Computed values

| Crystal | Case | Method | e²qQ/h for ⁶⁹Ga [MHz] | Spin-up minus spin-down electron count in the atom's Voronoi cell [electrons] |
|---|---|---|---|---|
| wurtzite GaN | substitutional Co impurity at the Ga site, charge 0, spin 2, about Cs symmetry, nucleus: Ga with 4 N at 1.94 to 1.96 Å, 3.18 Å from the atom with the most spin | DD-PBE0 on HSE06 geometries | 2.37 | 0.009 |